First-principles data

[DD-PBE0 on HSE06 geometries] wurtzite AlN in P6_3mc, Ti_{Al}–Ge_{Al} complex, charge -1, spin 1/2, about Cs symmetry, nucleus: Al with 4 N at 1.83 to 1.91 Å, 3.29 Å from the atom with the most spin, mean of 2 alike: ²⁷Al quadrupolar coupling constant = -5.75 MHz, integrated spin magnetization in the atom's Voronoi volume = 0.003 electrons
[hybrid DFT (HSE06)] 4H-SiC in P6_3mc, Cl_{C}–Al_{Si} complex, 4H polytype, charge +1, spin 1/2, on the hexagonal site of C and the hexagonal site of Si, about Cs symmetry, nucleus: Al with 3 C at 1.91 Å and 1 Cl at 2.30 Å, part of the defect, 3.88 Å from the atom with the most spin: ²⁷Al quadrupolar coupling constant = 29.4 MHz, quadrupolar asymmetry parameter η_Q = 0.02, integrated spin magnetization in the atom's Voronoi volume = 0.000 electrons
[hybrid DFT (HSE06)] corundum (Al2O3), Ca_{Al}–C_{O} complex, charge 0, spin 1/2, about C1 symmetry, nucleus: Al with 6 O at 1.84 to 2.02 Å, 2.56 Å from the atom with the most spin (remark: this charge is never the stable one): ²⁷Al quadrupolar coupling constant = 1.99 MHz, quadrupolar asymmetry parameter η_Q = 0.48, integrated spin magnetization in the atom's Voronoi volume = 0.005 electrons, spin-up minus spin-down s occupation in the atom's PAW sphere = 0.002 electrons, spin-up minus spin-down p occupation in the atom's PAW sphere = 0.001 electrons, d-projected spin magnetization within the atom's PAW sphere = 0.001 electrons
[DD-PBE0 on HSE06 geometries] anatase (TiO2), Y_{Ti}–Al_{Ti} complex, charge -1, spin 1/2, about Cs symmetry, nucleus: Al with 6 O at 1.85 to 2.03 Å, part of the defect, 2.03 Å from the atom with the most spin (remark: this charge is never the stable one): ²⁷Al quadrupolar coupling constant = -4.93 MHz, integrated spin magnetization in the atom's Voronoi volume = -0.006 electrons
[DD-PBE0 on HSE06 geometries] HfSiO4 in I4_1/amd, H_{i}–Al_{Si} complex, charge -1, spin 1/2, about C1 symmetry, nucleus: Al with 4 O at 1.73 to 1.75 Å and 1 H at 1.93 Å, part of the defect, 1.93 Å from the atom with the most spin (remark: this charge is never the stable one): ²⁷Al quadrupolar coupling constant = -9.04 MHz, integrated spin magnetization in the atom's Voronoi volume = 0.003 electrons
[hybrid DFT (HSE06)] monoclinic HfO2 in P2_1/c, Cu_{i}–Al_{Hf} complex, charge +1, spin 1/2, about C1 symmetry, nucleus: Al with 5 O at 1.79 to 2.13 Å and 1 Cu at 2.49 Å, part of the defect, 2.49 Å from the atom with the most spin: ²⁷Al quadrupolar coupling constant = 6.58 MHz, quadrupolar asymmetry parameter η_Q = 0.76, integrated spin magnetization in the atom's Voronoi volume = -0.004 electrons, spin-up minus spin-down s occupation in the atom's PAW sphere = -0.001 electrons, spin-up minus spin-down p occupation in the atom's PAW sphere = -0.001 electrons, d-projected spin magnetization within the atom's PAW sphere = -0.001 electrons
[DD-PBE0 on HSE06 geometries] MgO in Fm-3m, Ti_{Mg}–Al_{Mg} complex, charge 0, spin 3/2, about C2v symmetry, nucleus: Al with 6 O at 1.91 to 1.99 Å, part of the defect, 3.0 Å from the atom with the most spin: ²⁷Al quadrupolar coupling constant = 2.70 MHz, integrated spin magnetization in the atom's Voronoi volume = 0.011 electrons
[hybrid DFT (HSE06)] cubic Y2O3 in Ia-3, Al on Y's site next to Al on Y's site, charge -1, spin 1/2, on the Y site with 6 O at a mean 2.28 Å and the Y site with 6 O at a mean 2.28 Å, about C1 symmetry, nucleus: Al with 4 O at 1.82 to 1.86 Å, part of the defect, 3.26 Å from the atom with the most spin: ²⁷Al quadrupolar coupling constant = 14.0 MHz, quadrupolar asymmetry parameter η_Q = 0.75, integrated spin magnetization in the atom's Voronoi volume = 0.007 electrons, spin-up minus spin-down s occupation in the atom's PAW sphere = 0.003 electrons, spin-up minus spin-down p occupation in the atom's PAW sphere = 0.001 electrons